[LAK on r²SCAN geometries] Cl-doped anatase TiO₂ (I41/amd) with 0.781% of the O sites substituted (4.6×10²⁰ cm⁻³), supercell with periodic neutral dopants, lattice constants from r2SCAN for the undoped host, m site, no spin-orbit (remark: not checked against measurements; another form is close in energy, and other methods may prefer it): number of free electrons per dopant = 1